Computed values

| Formula | Case | Method | Remark | Result |
|---|---|---|---|---|
| interstitial oxygen just below the aluminum-terminated (110) surface of Al3Ti | most stable subsurface site at depths of 2.15 to 5 Å, 1.4 O per nm² | BEEF-vdW on rescaled rev-vdW-DF2 geometries | the same calculation in rev-vdW-DF2 missed its lab check on pure metals | E_abs(O) relative to gas-phase H2O minus H2 (negative = energetically favorable) -0.07 eV; energy relative to the adsorbed state O* 1.80 eV |
| subsurface interstitial B under the Cu(111) surface | 2.0 B atoms/nm², most stable site up to 2.15 Å deep | r2SCAN+rVV10 on rescaled rev-vdW-DF2 geometries | the same calculation in rev-vdW-DF2 missed its lab check on pure metals | energy of absorption per B atom from BH3 gas with release of 3/2 H2 gas (negative if exothermic) 0.40 eV; energy relative to the adsorbed state B* -0.55 eV |